{"compound": "Co2In2O7", "space_group": "I41/amd", "method": "r²SCAN+U and HSE06", "static dielectric constant": 18.6}
{"compound": "Y3RuO7", "space_group": "Amm2", "system": "at 300 K", "method": "DFT (r2SCAN)", "median free path (heat carriers) [nm]": 13, "median speed (heat carriers) [km/s]": 3.3, "median lifetime (heat carriers) [ps]": 3.6}